When YMnFeGe2 (space group I-4m2) is calculated with PBEsol+DMFT, the largest paramagnetic-state d-shell local moment at long times is 2.392 μ_B and the largest instantaneous d-shell magnetic moment is 2.852 μ_B.

We ran PBEsol+DMFT on AlB2-type chromium diboride (space group P6/mmm) and found that its largest paramagnetic-state d-shell local moment at long times is 0.823 μ_B, its largest instantaneous d-shell magnetic moment is 2.037 μ_B and its QP mass enhancement is 2.011.

We ran PBEsol+DMFT on Mg2Y2MnS6 (space group C2/m) and found that its largest paramagnetic-state d-shell local moment at long times is 4.778 μ_B and its largest instantaneous d-shell magnetic moment is 4.801 μ_B.

When D022 titanium trialuminide (space group I4/mmm) is calculated with PBEsol+DMFT, the largest paramagnetic-state d-shell local moment at long times is 0.160 μ_B, the largest instantaneous d-shell magnetic moment is 1.669 μ_B and the QP mass enhancement is 1.139.

When ZrVS3Se (space group Pm) (under uniaxial strain of +0.75% in the [010] direction) is calculated with PBEsol+DMFT, the largest paramagnetic-state d-shell local moment at long times is 1.025 μ_B, the largest instantaneous d-shell magnetic moment is 1.950 μ_B and the QP mass enhancement is 1.863.

We ran PBEsol+DMFT on MnGaGe (space group P4/nmm) (+2% biaxial (001) strain at constant perpendicular cell length) and found that its largest paramagnetic-state d-shell local moment at long times is 1.971 μ_B and its largest instantaneous d-shell magnetic moment is 2.622 μ_B.

We ran PBEsol+DMFT on Mn3Ir (space group I4/mmm) (ε_biax = +1.2% in the (001) plane) and found that its largest paramagnetic-state d-shell local moment at long times is 1.136 μ_B, its largest instantaneous d-shell magnetic moment is 2.345 μ_B and its QP mass enhancement is 2.393.

We ran PBEsol+DMFT on Mn3CoGa4 (space group P4/mmm) and found that its largest paramagnetic-state d-shell local moment at long times is 3.016 μ_B and its largest instantaneous d-shell magnetic moment is 3.297 μ_B.

We ran PBEsol+DMFT on Cu2NiSn (space group P4/mmm) and found that its largest paramagnetic-state d-shell local moment at long times is 0.060 μ_B, its largest instantaneous d-shell magnetic moment is 0.938 μ_B and its QP mass enhancement is 1.172.

We ran PBEsol+DMFT on Sc3CoRh2Pt6 (space group C2/m) (ε_biax = -1.2% in the (001) plane) and found that its largest paramagnetic-state d-shell local moment at long times is 1.630 μ_B, its largest instantaneous d-shell magnetic moment is 1.875 μ_B and its QP mass enhancement is 2.698.

When LaMnPdSb2 (space group P4/nmm) is calculated with PBEsol+DMFT, the largest paramagnetic-state d-shell local moment at long times is 3.292 μ_B and the largest instantaneous d-shell magnetic moment is 3.472 μ_B.

When Mn4NiGa5 (space group P4/mmm) is calculated with PBEsol+DMFT, the largest paramagnetic-state d-shell local moment at long times is 2.814 μ_B and the largest instantaneous d-shell magnetic moment is 3.154 μ_B.

When MgRhCo2C (space group P4/mmm) is calculated with PBEsol+DMFT, the largest paramagnetic-state d-shell local moment at long times is 0.479 μ_B, the largest instantaneous d-shell magnetic moment is 1.461 μ_B and the QP mass enhancement is 2.105.

We ran PBEsol+DMFT on La2TiZnAs2O2 (space group P-4m2) (keeping the La2TiZnSb2O2 lattice) and found that its largest paramagnetic-state d-shell local moment at long times is 0.679 μ_B, its largest instantaneous d-shell magnetic moment is 1.744 μ_B and its QP mass enhancement is 1.489.

We ran PBEsol+DMFT on tetragonal potassium trifluoromanganate (space group I4/mcm) (uniaxial ε_[001] = +3%, ε_⊥ = 0) (remark: not the ground state) and found that its largest paramagnetic-state d-shell local moment at long times is 4.915 μ_B and its largest instantaneous d-shell magnetic moment is 4.924 μ_B.

When β-molybdenum monoboride (space group Cmcm) is calculated with PBEsol+DMFT, the largest paramagnetic-state d-shell local moment at long times is 0.046 μ_B, the largest instantaneous d-shell magnetic moment is 1.717 μ_B and the QP mass enhancement is 1.087.

When Nb6AlGa (space group Pm-3) is calculated with PBEsol+DMFT, the largest paramagnetic-state d-shell local moment at long times is 0.161 μ_B, the largest instantaneous d-shell magnetic moment is 1.738 μ_B and the QP mass enhancement is 1.133.

When CaMnO3 (space group Cmcm) is calculated with PBEsol+DMFT, the largest paramagnetic-state d-shell local moment at long times is 2.864 μ_B and the largest instantaneous d-shell magnetic moment is 3.071 μ_B.

When Ni9AuPb2 (space group P4/mmm) is calculated with PBEsol+DMFT, the largest paramagnetic-state d-shell local moment at long times is 0.367 μ_B, the largest instantaneous d-shell magnetic moment is 1.030 μ_B and the QP mass enhancement is 2.009.

We ran PBEsol+DMFT on NbWZr2S8 (space group P3m1) and found that its largest paramagnetic-state d-shell local moment at long times is 0.271 μ_B, its largest instantaneous d-shell magnetic moment is 1.696 μ_B and its QP mass enhancement is 1.177.

When cubic perovskite CaVO3 is calculated with PBEsol+DMFT, the largest paramagnetic-state d-shell local moment at long times is 0.333 μ_B, the largest instantaneous d-shell magnetic moment is 1.569 μ_B and the QP mass enhancement is 1.571.

When Mn3SO8 (space group P2) is calculated with PBEsol+DMFT (remark: not the ground state), the largest paramagnetic-state d-shell local moment at long times is 3.875 μ_B and the largest instantaneous d-shell magnetic moment is 3.965 μ_B.

We ran PBEsol+DMFT on Heusler MnPd2Sn and found that its largest paramagnetic-state d-shell local moment at long times is 3.949 μ_B and its largest instantaneous d-shell magnetic moment is 4.029 μ_B.

We ran PBEsol+DMFT on Ba3Sc2Cr2As2O5 (space group I4/mmm) and found that its largest paramagnetic-state d-shell local moment at long times is 3.821 μ_B and its largest instantaneous d-shell magnetic moment is 4.020 μ_B.